Computed values

r2SCAN meta-GGA predicts that rhombohedral Be₇B₂C₃ (#160) has a theoretical density of 2.47 g/cm3 and an atomization energy per atom of 5.25 eV atom⁻¹.
r2SCAN+rVV10 gives monoclinic Co₂Sc₂Se₅ (#12) a theoretical density of 5.35 g/cm3, an E_hull (compound itself excluded from the hull) of 141 meV atom⁻¹ and an atomization energy per atom of 4.64 eV atom⁻¹.